Computed values

bare Cu(100), surface Cu atom (bonded to 2 H and 8 Cu; 0.1 Å above the adsorbate-free surface's top heavy atom) beside the adsorbed product of the step H2 → H* + H* (H2 dissociates at a bond to H), coverage 0.99 per nm² | RPBE ΔSCF on r2SCAN+rVV10 geometries (remark: the product may have lower forms) | Cu 2p3/2 binding energy (referenced to the Fermi level, calibrated to one measured line) 932.80 eV | Cu 2p3/2 core-level shift with respect to the substrate line -0.01 eV